First-principles data

WC gives RhGa3 [Pm-3m] (remark: doubtful) an average band velocity magnitude at E_F of 4.682 10⁵ m/s. DFT (PBEsol) gives InGaNSb [R3m] (remark: doubtful) an average band velocity magnitude at E_F of 4.490 10⁵ m/s, a c-axis Drude plasma frequency of 2.105 eV and a ρλ figure of merit for c-axis transport of 53.80 10⁻¹⁶ Ω m².